First-principles data

ordered FeAl₀.₅Ga₁.₅ (C2)
functional: PBEsol
remark: doubtful: the cell and its end members may not have kept one structure
energy relative to the composition-weighted average of FeAl₂ and FeGa₂ in their Fddd forms: -8.795 meV atom⁻¹